Within r2SCAN+rVV10, the (0001) face of rhombohedral Ac1 Cl1 S1 (space group R-3m, No. 166) is found to have an E<sub>vac</sub> − E<sub>VBM</sub> of 6.07 eV.
Within the study of doping limits (r2SCAN+rVV10, against HSE06's band edges), tetragonal F2 I3 In1 Rb2 (space group P4/mmm, No. 123) is found to have an n-type pinning energy below the CBM of 0.58 eV.